## 4H-silicon carbide, Mn-for-Si substitution (MnSi), 4H polytype, quasi-cubic Si site, q = +1, spin moment 2 μ$_{B}$, defect density 1e20 cm⁻³, without phonon-carrier scattering, isotropic average
HSE06 (partly with r2SCAN force constants) + T-matrix and Boltzmann transport results
remark: the same calculation in r2SCAN missed its lab check on dopants that give free carriers; the defect's scattering is probably a little low; leaves out scattering by the defect's spin or reorientation; from a small supercell, whose images affect the defect strongly
reduction of the lattice thermal conductivity at 300 K: 48 %
added thermal resistivity at 300 K: 2.0 m K/kW